Y3CoIn (P-1) by r2SCAN => shortest Co–Co distance 2.28 angstrom, dNN(Y–Co) 2.73 angstrom, shortest In–In distance 2.95 angstrom
Ca4Ag3F12 (Im-3) by r2SCAN => mean Bader charge on silver atoms 0.94 e, mean Bader charge on calcium atoms 1.68 e, mean Bader charge on fluorine atoms -0.80 e